Within DFT-PBEsol, the (0001) facet of hexagonal GeO2 (d_slab = 7.5 Å) (remark: doubtful: it includes the strain energy of another functional's geometry) is found to have a γ_surf of 0.92 J m-2.
Within DFT-PBE, the (0001) facet of corundum-type In2O3 (d_slab = 19.3 Å) (remark: doubtful: it includes the strain energy of another functional's geometry) is found to have a γ_surf of 1.11 J m-2.
The (110) surface of beta-HgS (F-43m) (12.5 Å film) was studied in DFT-PBE (remark: doubtful: it includes the strain energy of another functional's geometry), where its γ_surf equals 0.16 J m-2.
Within DFT-PBEsol, the (010) facet of BeHgZnTe3 (Cm) (d_slab = 6.4 Å) is found to have a γ_surf of 0.31 J m-2.
Within SevenNet-l3i5 (machine-learned potential), the (001) facet of W3Ge2Si4 (C2/m) (d_slab = 13.7 Å) is found to have a γ_surf of 1.53 J m-2.
Within WC, the (010) surface of HfZrO4 (Cmmm) (3.5 Å film) (remark: doubtful: it includes the strain energy of another functional's geometry) is found to have a γ_surf of 2.05 J m-2.
Within DFT-PBE, the (100) surface of Sn3Se2Te (Immm) (6.5 Å film) is found to have a γ_surf of 0.39 J m-2.
Within DFT (LDA), the (110) facet of ordered Sn0.5Ge0.5O2 (I4_1md) (d_slab = 9.4 Å) (remark: doubtful: it includes the strain energy of another functional's geometry) is found to have a γ_surf of 1.34 J m-2.
The (10-10) facet of Li2RhPtGa4 (R-3m) (d_slab = 5.0 Å) was studied in DFT (r2SCAN), where its γ_surf equals 1.02 J m-2.
The (100) facet of Na4PdPtAs4 (C2/m) (d_slab = 13.6 Å) was studied in DFT-PBE, where its γ_surf equals 0.25 J m-2.
Within revPBE, the (001) facet of ordered Ge0.5Si0.5O2 (P-42_1m) (d_slab = 5.6 Å) (remark: doubtful: it includes the strain energy of another functional's geometry) is found to have a γ_surf of 0.50 J m-2.
Within DFT (r2SCAN), the (100) surface of In2GaAs2Sb (Imm2) (4.3 Å film) is found to have a γ_surf of 0.45 J m-2.
Within DFT-PBEsol, the (11-20) surface of In3Al2P3As2 (R3m) (6.1 Å film) is found to have a γ_surf of 0.71 J m-2.
The (010) facet of Ge5SSeTe3 (Cm) (d_slab = 8.2 Å) was studied in DFT (LDA) (remark: doubtful: it includes the strain energy of another functional's geometry), where its γ_surf equals 0.43 J m-2.
The (110) surface of KF (Fm-3m) (5.6 Å film) was studied in DFT-PBE (remark: doubtful: it includes the strain energy of another functional's geometry), where its γ_surf equals 0.41 J m-2.
Experimentally, Al (fcc, Fm-3m) has a mean surface energy of 1.1 J/m². The (10-10) facet of hcp Al (d_slab = 4.9 Å) was studied in DFT-PBE, where its γ_surf equals 0.73 J m-2.